DFT results

transition-state theory on r2SCAN+rVV10 (no better than guessing on published processes) run on clean W(110) vs. amorphous SiO2 with 4.1 OH/nm², initial uptake of HfCl4 after the inhibitor 1-hexyne (100 Pa; a layer with a one-molecule gap in each cell wherever it stays), partial pressure of the precursor: 10 Pa (remark: this method missed its lab check on sticking probabilities; first steps on ideal surfaces, not a film's selectivity; one patch of a glass that a learned potential made; the slab has a lower form; this approach missed its lab check on selectivity; uptake on W(110) is rough) finished: log10 of the uptake rate on W(110) over that on SiO2 (150 °C) = -15.4